Computed values

## rhombohedral ordered Ge<sub>1.5</sub>Si<sub>1.5</sub>N<sub>4</sub> (No. 166), neutral antisite Ge on the Si sublattice (GeSi), 28-atom simulation cell, with respect to the elemental phases
PET-MAD-S 1.6 (machine-learned potential) results
formation energy: 2.8 eV

## CsHgF3 (P4/mmm), neutral Hg vacancy, under -1.2% of biaxial strain in the (001) plane, 30-atom cell, from the pure elements
DFT-PBEsol results
remark: doubtful
formation energy: 2.6 eV